First-principles data

When a Si vacancy with added H near the interface of SiO2 on Si(001) (model 2) (2.7 Å into the Si from interface 1) is calculated with DFT-r2SCAN (remark: one site in one model; includes a wider rearrangement of the stack; not checked against measurements), the defect binding energy (positive if binding is favorable) relative to H_i placed 7.0 Å inside the Si, with the Fermi energy at the VBM of Si is 1.68 eV, the energy required to move the bound H to an interstitial site 7.0 Å into the Si when the Fermi level lies at mid-gap of Si is 2.05 eV and the hydrogen binding energy relative to its interstitial position 7.0 Å into the silicon (Fermi energy at the conduction-band minimum of Si, positive if favourable) is 2.01 eV.

When cyclo[C(CH2CH3)(SiCl2)CHCHCHCH]* → EtCp* + SiCl2* on Co/Si-terminated CoSi2(110) is calculated with rev-vdW-DF2 (remark: not checked against measurements), the energy of reaction with all species adsorbed separately is 0.10 eV.